First-principles data

| Crystal | Symmetry | Case | Functional | Remark | Result |
|---|---|---|---|---|---|
| orthorhombic LuPtAl | Pnma, no. 62 | geometry optimized at the r²SCAN level, axis convention b < a < c | PBEsol | - | specific Sharvin conductance, (111) plane 0.435 ×10¹⁵ S/m² |
| orthorhombic BaAl2Si2 | Pnma, no. 62 | geometry optimized at the r²SCAN level, axis convention b < a < c | LAK | its Fermi surface is small, so slight doping could change this greatly | specific Sharvin conductance, (001) plane 0.0104 ×10¹⁵ S/m²; specific Sharvin conductance, (100) plane 0.0162 ×10¹⁵ S/m²; specific Sharvin conductance, (010) plane 0.0262 ×10¹⁵ S/m²; specific Sharvin conductance, (110) plane 0.0251 ×10¹⁵ S/m²; specific Sharvin conductance, (101) plane 0.0144 ×10¹⁵ S/m²; specific Sharvin conductance, (011) plane 0.0248 ×10¹⁵ S/m² |
| orthorhombic TaIr | Pmma, no. 51 | r2SCAN-optimized geometry with lattice parameters b < c < a | PBEsol | - | specific Sharvin conductance, (001) plane 0.737 ×10¹⁵ S/m²; specific Sharvin conductance, (100) plane 0.658 ×10¹⁵ S/m²; specific Sharvin conductance, (010) plane 0.955 ×10¹⁵ S/m²; specific Sharvin conductance, (110) plane 0.959 ×10¹⁵ S/m²; specific Sharvin conductance, (101) plane 0.742 ×10¹⁵ S/m²; specific Sharvin conductance, (011) plane 0.967 ×10¹⁵ S/m² |
| tetragonal SrCu2Si2 | I4/mmm, no. 139 | - | LAK | not checked against measurements | specific Sharvin conductance, (001) plane 0.654 ×10¹⁵ S/m²; specific Sharvin conductance, (100) plane 0.568 ×10¹⁵ S/m²; specific Sharvin conductance, (110) plane 0.551 ×10¹⁵ S/m²; specific Sharvin conductance, (101) plane 0.586 ×10¹⁵ S/m²; specific Sharvin conductance, (111) plane 0.563 ×10¹⁵ S/m²; mean ballistic G/A, averaged over all planes 0.597 ×10¹⁵ S/m² |
| CrB-type vanadium monoboride | Cmcm, no. 63 | r2SCAN-relaxed structure, c < a < b | LAK | - | specific Sharvin conductance, (001) plane 0.597 ×10¹⁵ S/m²; specific Sharvin conductance, (100) plane 0.463 ×10¹⁵ S/m²; specific Sharvin conductance, (010) plane 0.586 ×10¹⁵ S/m²; specific Sharvin conductance, (110) plane 0.481 ×10¹⁵ S/m²; specific Sharvin conductance, (101) plane 0.528 ×10¹⁵ S/m²; specific Sharvin conductance, (011) plane 0.597 ×10¹⁵ S/m² |
| orthorhombic ScNiGe | Pnma, no. 62 | geometry optimized at the r²SCAN level, axis convention b < a < c | PBEsol | - | specific Sharvin conductance, (001) plane 0.312 ×10¹⁵ S/m²; specific Sharvin conductance, (100) plane 0.420 ×10¹⁵ S/m²; specific Sharvin conductance, (010) plane 0.610 ×10¹⁵ S/m²; specific Sharvin conductance, (110) plane 0.553 ×10¹⁵ S/m²; specific Sharvin conductance, (101) plane 0.385 ×10¹⁵ S/m²; specific Sharvin conductance, (011) plane 0.556 ×10¹⁵ S/m² |
| CrB-type zirconium monosilicide | - | - | TASK | not checked against measurements | specific Sharvin conductance, (111) plane 0.310 ×10¹⁵ S/m²; mean ballistic G/A, averaged over all planes 0.317 ×10¹⁵ S/m² |
| tetragonal YRh4B4 | P42/nmc, no. 137 | cell and coordinates from the r²SCAN meta-GGA | LAK | - | specific Sharvin conductance, (001) plane 0.453 ×10¹⁵ S/m²; specific Sharvin conductance, (100) plane 0.564 ×10¹⁵ S/m²; specific Sharvin conductance, (110) plane 0.539 ×10¹⁵ S/m²; specific Sharvin conductance, (101) plane 0.570 ×10¹⁵ S/m²; specific Sharvin conductance, (111) plane 0.559 ×10¹⁵ S/m² |
| Cs | P63/mmc | r2SCAN structure | r2SCAN+SOC | - | specific Sharvin conductance, (0001) plane 0.235 ×10¹⁵ S/m²; specific Sharvin conductance, (10-10) plane 0.233 ×10¹⁵ S/m²; specific Sharvin conductance, (11-20) plane 0.239 ×10¹⁵ S/m²; specific Sharvin conductance, (10-11) plane 0.233 ×10¹⁵ S/m² |
| hexagonal Ti2AlN | P63/mmc, no. 194 | - | r2SCAN+SOC | not checked against measurements | specific Sharvin conductance, (0001) plane 0.474 ×10¹⁵ S/m²; specific Sharvin conductance, (10-10) plane 0.523 ×10¹⁵ S/m²; specific Sharvin conductance, (11-20) plane 0.524 ×10¹⁵ S/m²; specific Sharvin conductance, (10-11) plane 0.536 ×10¹⁵ S/m²; mean ballistic G/A, averaged over all planes 0.542 ×10¹⁵ S/m² |
| Pd3Pb2Se2 | R-3m | r2SCAN structure | PBEsol | - | specific Sharvin conductance, (0001) plane 0.240 ×10¹⁵ S/m²; specific Sharvin conductance, (10-10) plane 0.200 ×10¹⁵ S/m²; specific Sharvin conductance, (11-20) plane 0.195 ×10¹⁵ S/m²; specific Sharvin conductance, (10-11) plane 0.208 ×10¹⁵ S/m² |
| orthorhombic Pd2PbBi | Cmc21, no. 36 | geometry optimized at the r²SCAN level, axis convention b < a < c | r2SCAN | - | specific Sharvin conductance, (001) plane 0.323 ×10¹⁵ S/m²; specific Sharvin conductance, (100) plane 0.361 ×10¹⁵ S/m²; specific Sharvin conductance, (010) plane 0.386 ×10¹⁵ S/m²; specific Sharvin conductance, (110) plane 0.402 ×10¹⁵ S/m²; specific Sharvin conductance, (101) plane 0.367 ×10¹⁵ S/m²; specific Sharvin conductance, (011) plane 0.365 ×10¹⁵ S/m² |